DFT results

Within PBEsol, GeLaPtSi (P21/m) (remark: doubtful: it relaxed to a cell whose proportions differ from the given one's by over 8%) is found to have a volume of 19.9 Å³/atom.
The (010) surface of Ba5Bi2O2 (C2/m) (8.3 Å film) was studied in r²SCAN, where its calculated smallest direct gap equals 0.150 eV.
Si at the Ge position (Si_Ge) in L12 Fe3Ge (25% Si) was studied in rev-vdW-DF2, where its density of states within about 0.4 eV of the Fermi level equals 0.945 states/eV per atom, its spin polarisation near the Fermi level equals -53.10 %, its net spin moment of the cell equals 24.76 μB and its largest spin moment on one atom equals 2.089 μB.
Within r²SCAN, a neutral Rh vacancy defect (v_Rh) (6-fold site) in barium rhodium boride Ba3Rh7B2 (C2/m) (36-atom cell) is found to have a mean outward shift of the defect site's first shell of neighbours of 0.061 Å and a largest shift of a host atom of 0.082 Å.
In at the Sr position (In_Sr) in antiferrodistortive O3SrTi (1 in 8) was studied in r²SCAN (remark: doubtful: the cell's symmetry or starting geometry may have kept it from a lower structure), where its net spin moment of the cell equals 0.200 μB and its largest spin moment on one atom equals 0.021 μB.
the rubidium aluminum sulfide RbAlS2 (C2/c) was studied in r²SCAN, where its mean electron mass equals 0.34 m_e.
Within r2SCAN+D3(BJ), a neutral Si vacancy defect (v_Si) (site 2 of 4) in tungsten titanium silicide W3Ti5Si8 (Pmm2) (32-atom cell) is found to have a density of states within about 0.4 eV of the Fermi level of 0.566 states/eV per atom.
Within SevenNet-l3i5 (machine-learned potential), Au2Ca6Cu10Ga9Mg3 (P2) (far pair) is found to have an interaction energy of the pair (negative for attraction) of -0.327 eV.